At the WC level, MnFeCoNi (Pmm2) (fixed MnFePtNi cell) shows a net spin moment of 0.15 μB/atom. In the lab, unstrained MnFeCoNi (fcc, Fm-3m) shows a saturation moment per atom of 0.19 μB (as-cast, not at 0 K).

At the BEEF-vdW level, Zr₂IrCo (R3̄m) (+0.75% [110]/[001] shear strain) shows a net spin moment of 0.00 μB/atom.

According to rev-vdW-DF2, ordered AlSeBr₀.₂₅Cl₀.₂₅I₀.₅ (P1) (remark: doubtful: it relaxed to a cell whose proportions differ from the given one's by over 8%) has a mh* (harmonic average over directions) of 0.660 m0.

At the DFT-PBEsol level, Cs₂YScS₄ (P3̄m1) shows a bulk modulus of 48 GPa.